* Ga₅AlP₂As₄ (space group #146), under 2 GPa: PBE V/N 22.3 Å³ per atom
* TaNb₆N₇ (space group #148): r²SCAN V/N 10.8 Å³ per atom
* HfFe6Ge6-type LuMn₆Sn₆, (0001) plane strained biaxially by +1%: PBE V/N 17.8 Å³ per atom
* InSc₅N₆ (space group #187): TPSS V/N 13.8 Å³ per atom
* GeSi₂N₄ (space group #9), uniaxial [010] strain of -2.4%: PET-MAD-S 1.6+D3(BJ) (machine-learned potential) V/N 9.9 Å³ per atom
* ordered SrBr₁.₅I₀.₅ (space group #187), (101̄0) plane strained biaxially by +1.5%: PET-OMAD-S+D3(BJ) (machine-learned potential) V/N 46.3 Å³ per atom
* Ba₂PbSnO₆ (space group #123): optB88-vdW+U V/N 15.5 Å³ per atom
* In₄AlGaSe₃S₃ (space group #8), (001) plane strained biaxially by -2%: PBE+D3(BJ) V/N 23.7 Å³ per atom